Simulation summary

* Al at the position of one Hf atom in amorphous HfO₂ between Pt(111) electrodes, 3.1 Å from the electrode's outer plane at interface 1, in the amorphous HfO2, at a site bonded to 6 O, 9.9×10¹³ per cm²: DFT (PBEsol) (remark: one site in one model) number of Bader electrons that the electrode gains from the defect -0.38, Bader charge of the Al atom 2.54 e
* antipolar orthorhombic (Pbca) ZrO₂ doped with 6.25 cat.% Cd, charge-compensated by oxygen vacancies on 3.12% of the O sites, stress-free, one quasi-random Zr30Cd2O62 cell: DFT-LDA (remark: not checked against measurements) shortest edge of the pseudocubic cell 4.980 Å, middle edge of the pseudocubic cell 5.066 Å, longest edge of the pseudocubic cell 5.219 Å
* interstitial O₂ molecule in amorphous In-Ga-Zn oxide (In:Ga:Zn = 10:1:1), at a site beside a void where it rests at charge 0 as a triplet O2 molecule, with O bonded to In at 2.64 Å, and O bonded to no metal: HISS (remark: a learned potential made the glass; not checked against measurements, and a related check on crystals missed; one site in one model) transition level below conduction band (0/-1) 1.09 eV
* Σ3 (112)[1-10] symmetric tilt grain boundary in bcc Nb: DFT (PBEsol) (remark: the same calculation in r2SCAN missed its lab check; sensitive to the k-points) grain boundary energy 0.270 J/m²